DFT results

PbCdTe2 (R3m), Au substituting for Cd, 1 in 7 | PBE+D3(BJ) (remark: doubtful) | substitutional energy: 0.92 eV